| crystal | space group | method | volume [Å³ per atom] |
|---|---|---|---|
| Fe7InC2 (iron indium carbide) | Fm-3m | r2SCAN | 11.6 |
| ordered In0.25Al0.75As0.75Sb0.25 | P3m1 | PBEsol | 25.6 |
| Zr2Ti2N3 (zirconium titanium nitride) | C2/m | PBEsol | 12.1 |
| As2La3P | Immm | PBEsol | 27.9 |
| ordered Cd0.25Hg0.75Te | I-42m | PET-MAD-S 1.6 (machine-learned potential) | 35.5 |
| ordered CuNiZn2Si0.5Ge0.5 | P2/m | r²SCAN+rVV10 | 13.4 |
| MoWVSe6 (molybdenum tungsten vanadium selenide) | Cm | rev-vdW-DF2 | 20.2 |
| ordered Cu2Zn0.5Hg0.5GeSSe3 | Cm | PBEsol | 21.3 |
| ordered Cd0.8Zn0.2Te | Cm | PET-MAD-S 1.6 (machine-learned potential) | 33.7 |
| ordered Hf0.75Ti0.25S0.5Se1.5 | C2/m | rVV10 | 24.4 |
| intermetallic WMoRu5Ir | Amm2 | PBEsol | 13.9 |
| WTe2 (tungsten(IV) telluride) | P-6m2 | r²SCAN+rVV10 | 26.2 |
| intermetallic YTi2Ga2 | I4/mmm | PET-OMat-S (machine-learned potential) | 19.8 |
| Sc10Ag8TlCd | I4/mmm | r2SCAN | 20.5 |
| HfZrTa4Al2C8 | P1 | r2SCAN | 11.2 |
| IrPt2AgO6 (iridium platinum silver oxide) | R3 | HSE06 | 11.5 |